Compound & Space group & Case & Functional & Result \\
\hline
gold thallium antimonide (Au$_{2}$TlSb) & P-6m2 & spin-orbit: if heavy & Eliashberg theory (on r²SCAN's linear response, with PBEsol's spin-orbit correction) & superconducting temperature by isotropic Eliashberg theory 1.4 K; superconducting temperature by anisotropic Eliashberg theory in r2SCAN, with any correction for spin-orbit coupling 1.5 K; electron-phonon coupling λ 0.66; logarithmic mean energy of the phonons that couple in r2SCAN, with any correction for spin-orbit coupling 6.0 meV; Sommerfeld coefficient γ in r2SCAN, with any correction for spin-orbit coupling 6.01 mJ/(mol K²); London penetration depth without defects in r2SCAN, with any correction for spin-orbit coupling 42 nm \\
nickel zinc silicide (NiZnSi) & P4/nmm & - & isotropic Eliashberg theory in r²SCAN & superconducting temperature by isotropic Eliashberg theory 1.1 K \\
NaCl-type zirconium monoarsenide & - & spin-orbit: if heavy & isotropic Eliashberg theory in r²SCAN & superconducting temperature by isotropic Eliashberg theory 7.1 K \\
Li$_{2}$BC & R3m & spin-orbit: if heavy & isotropic Eliashberg theory in r²SCAN & superconducting temperature by isotropic Eliashberg theory 0.0 K \\
Ti$_{3}$GaC$_{2}$ MAX phase & - & - & isotropic Eliashberg theory in r²SCAN & superconducting temperature by isotropic Eliashberg theory 0.0 K \\
ZrGe3 & Cmcm & - & isotropic Eliashberg theory in r²SCAN & superconducting temperature by isotropic Eliashberg theory 0.4 K \\
Sc$_{6}$O$_{5}$N & P-3m1 & - & isotropic Eliashberg theory in PBEsol & superconducting temperature by isotropic Eliashberg theory 7.4 K \\
Nb2V2C3 & C2/m & - & isotropic Eliashberg theory in r²SCAN & superconducting temperature by isotropic Eliashberg theory 1.1 K \\
Y3InN2 & P63/mmc & spin-orbit: if heavy & isotropic Eliashberg theory in r²SCAN & superconducting temperature by isotropic Eliashberg theory 1.1 K \\
Cu6GeSi & Fm-3m & - & isotropic Eliashberg theory in r²SCAN & superconducting temperature by isotropic Eliashberg theory 0.0 K \\
scandium magnesium oxide (Sc$_{2}$Mg$_{2}$O) & Fd-3m & - & isotropic Eliashberg theory in PBEsol & superconducting temperature by isotropic Eliashberg theory 0.0 K \\
LiMg2B4 & R-3m & spin-orbit: if heavy & isotropic Eliashberg theory in r²SCAN & superconducting temperature by isotropic Eliashberg theory 10.6 K \\
sodium indium selenide (NaIn$_{4}$Se$_{5}$) & I4/m & - & isotropic Eliashberg theory in r²SCAN & superconducting temperature by isotropic Eliashberg theory 6.6 K \\
TiNb2W2C5 & R-3m & spin-orbit: if heavy & Eliashberg theory (on r²SCAN's linear response, with PBEsol's spin-orbit correction) & superconducting temperature by isotropic Eliashberg theory 7.5 K; superconducting temperature by anisotropic Eliashberg theory in r2SCAN, with any correction for spin-orbit coupling 9.2 K; electron-phonon coupling λ 0.70; logarithmic mean energy of the phonons that couple in r2SCAN, with any correction for spin-orbit coupling 27.6 meV; Sommerfeld coefficient γ in r2SCAN, with any correction for spin-orbit coupling 10.76 mJ/(mol K²); London penetration depth without defects in r2SCAN, with any correction for spin-orbit coupling 85 nm \\
strontium palladium germanide (SrPd$_{2}$Ge) & R-3m & - & isotropic Eliashberg theory in PBEsol & superconducting temperature by isotropic Eliashberg theory 0.7 K \\
Ta-W compound Ta$_{8}$W & I4/mmm & spin-orbit: if heavy & Eliashberg theory (on r²SCAN's linear response, with PBEsol's spin-orbit correction) & superconducting temperature by isotropic Eliashberg theory 5.3 K; superconducting temperature by anisotropic Eliashberg theory in r2SCAN, with any correction for spin-orbit coupling 5.6 K; electron-phonon coupling λ 0.79; logarithmic mean energy of the phonons that couple in r2SCAN, with any correction for spin-orbit coupling 13.0 meV; Sommerfeld coefficient γ in r2SCAN, with any correction for spin-orbit coupling 41.58 mJ/(mol K²); London penetration depth without defects in r2SCAN, with any correction for spin-orbit coupling 40 nm \\